Simulation summary

HfSiO4 [I41/amd], point defect Co_Hf, charge +1, spin 3, about C1 symmetry, nucleus: Hf with 8 O at 2.07 to 2.28 Å, 3.87 Å from the atom with the most spin by r2SCAN on HSE06 geometries (remark: a lower, rearranged state exists; the ground state is unsure) → net unpaired spin inside the atomic Voronoi polyhedron -0.010 electrons
rutile SnO2 [P42/mnm], F_O–N_O, charge +1, spin 1/2, about C2v symmetry, nucleus: F with 3 Sn at 2.16 to 2.24 Å, part of the defect, 2.66 Å from the atom with the most spin by DFT-HSE06 → net unpaired spin inside the atomic Voronoi polyhedron -0.003 electrons, spin-up minus spin-down p occupation in the atom's PAW sphere -0.002 electrons
3C-SiC [F-43m], Al on Si's site next to a vacancy of C, 3C polytype, charge 0, spin 1/2, about Cs symmetry, nucleus: Si with 3 C at 1.87 to 1.90 Å, with the most spin by PBEsol on HSE06 geometries (remark: another electronic state than HSE06's) → net unpaired spin inside the atomic Voronoi polyhedron 0.040 electrons
Si, Au_Si–Ga_Si, charge -1, spin 1/2, about Cs symmetry, nucleus: Si with 3 Si at 2.32 to 2.36 Å and 1 Au at 2.36 Å, 4.1 Å from the atom with the most spin by DFT-HSE06 → net unpaired spin inside the atomic Voronoi polyhedron 0.003 electrons, net s-electron spin within the atom's projector augmented-wave sphere -0.003 electrons, spin-up minus spin-down p occupation in the atom's PAW sphere -0.006 electrons, d contribution to the site's PAW-sphere spin magnetisation 0.005 electrons